DFT results

N4VW3 [Imm2] | HSE06 hybrid DFT | theoretical bandgap 0.0 eV
Au2La, (110) film, thickness ≈ 8 Å, Ag substituted for the outermost Au | HSE06 hybrid DFT | theoretical bandgap 0.0 eV
MgPbSnSe3 [P3m1] | DFT-LDA (remark: doubtful: the gap is so narrow that the bands may be crossed or inverted) | theoretical bandgap 0.1 eV
InSbTe4 [C2/m], (010) face, film thickness 4.3 Å | HSE06 hybrid DFT | theoretical bandgap 0.6 eV
HfS6Zr2 [R-3], sheet, 2 layers thick | DFT-LDA | theoretical bandgap 1.0 eV
CN3Ta2V2 [P3m1], (11-20) face, film thickness 7.8 Å | HSE12 | theoretical bandgap 0.0 eV
InRh3 [I4/mmm] | rev-vdW-DF2 | theoretical bandgap 0.0 eV
AsSSc3 [P21/m] | r2SCAN+rVV10 | theoretical bandgap 0.0 eV
BiBO3 [P21/c], (001) surface, 7.9 Å film | DFT-LDA | theoretical bandgap 3.4 eV
Cr2ZrS4 [C2/m], (001) surface, 16.2 Å film | HSE06 hybrid DFT | theoretical bandgap 0.0 eV
CdHgMg2Se4 [Cm], (010) face, film thickness 4.3 Å | HISS+SOC | theoretical bandgap 3.4 eV
La3Ni2RhSn3 [P-62m] | r2SCAN meta-GGA | theoretical bandgap 0.0 eV